Calculated properties

r2SCAN+U+rVV10 predicts that BiTiSiO5 (space group No. 129) has a crystal density of 4.87 g/cc, an E_hull (compound itself excluded from the hull) of 335 meV/atom and a DOS at the Fermi level of 0.11 per eV per atom.
r2SCAN+rVV10 gives BaCaIn4Bi2Sb2 (space group No. 166) a crystal density of 6.24 g/cc, an E_hull (compound itself excluded from the hull) of 18 meV/atom, a cohesive energy per atom of 3.11 eV atom⁻¹ and a DOS at the Fermi level of 0.02 per eV per atom.
r²SCAN predicts that Ba3CdZnSc2As2O5 (space group No. 119) has a crystal density of 5.89 g/cc, an E_hull (compound itself excluded from the hull) of 9 meV/atom and a cohesive energy per atom of 5.14 eV atom⁻¹.
r2SCAN+rVV10 gives CuCoCr2Te6 (space group No. 156) a crystal density of 6.76 g/cc, an E_hull (compound itself excluded from the hull) of 62 meV/atom, a cohesive energy per atom of 3.43 eV atom⁻¹ and a DOS at the Fermi level of 0.40 per eV per atom.
r2SCAN+rVV10 gives CoPtGa2Te6 (space group No. 11) a crystal density of 6.98 g/cc, an E_hull (compound itself excluded from the hull) of 27 meV/atom, a cohesive energy per atom of 3.55 eV atom⁻¹ and a DOS at the Fermi level of 0.19 per eV per atom.
r2SCAN+rVV10 gives LaAgSb2O5 (space group P21) a crystal density of 6.59 g/cc, an E_hull (compound itself excluded from the hull) of 81 meV/atom, a cohesive energy per atom of 4.99 eV atom⁻¹ and a DOS at the Fermi level of 0.03 per eV per atom.
r²SCAN predicts that Sr5CoP4 (space group Pnma) has a crystal density of 3.87 g/cc, an E_hull (compound itself excluded from the hull) of 12 meV/atom and a cohesive energy per atom of 3.87 eV atom⁻¹.
r²SCAN predicts that WIr3Si4 (space group No. 11) has a crystal density of 12.80 g/cc, an E_hull (compound itself excluded from the hull) of 39 meV/atom, a cohesive energy per atom of 6.58 eV atom⁻¹ and a DOS at the Fermi level of 0.36 per eV per atom.
r2SCAN+rVV10 gives Y2CoSe2F4 (space group No. 8) a crystal density of 5.53 g/cc, a cohesive energy per atom of 5.63 eV atom⁻¹ and a DOS at the Fermi level of 0.091 per eV per atom.
r2SCAN+rVV10 gives GeTa2O7 (space group C2) a crystal density of 7.32 g/cc, an E_hull (compound itself excluded from the hull) of 58 meV/atom and a cohesive energy per atom of 6.77 eV atom⁻¹.
r²SCAN predicts that Y3Si6N11 (space group No. 100) has a crystal density of 4.12 g/cc, an E_hull (compound itself excluded from the hull) of -44 meV/atom and a cohesive energy per atom of 6.19 eV atom⁻¹.
r²SCAN predicts that YCoCdZn3 (space group No. 160) has a crystal density of 7.79 g/cc, a cohesive energy per atom of 2.60 eV atom⁻¹ and a DOS at the Fermi level of 0.163 per eV per atom.
r²SCAN gives LaYMgO4 (space group No. 164) a crystal density of 5.32 g/cc and a cohesive energy per atom of 6.46 eV atom⁻¹.
r2SCANh predicts that ordered Sn0.5Ge0.5 (space group No. 11) has a crystal density of 5.59 g/cc and an E_hull (compound itself excluded from the hull) of 53 meV/atom.
PBEsol predicts that MnO3 (space group P2/c) has a crystal density of 4.26 g/cc, an E_hull (compound itself excluded from the hull) of 269 meV/atom and a DOS at the Fermi level of 0.54 per eV per atom.
r²SCAN gives Ba5TbTe3 (space group P63/mmc) a crystal density of 4.41 g/cc, an E_hull (compound itself excluded from the hull) of 306 meV/atom and a DOS at the Fermi level of 0.51 per eV per atom.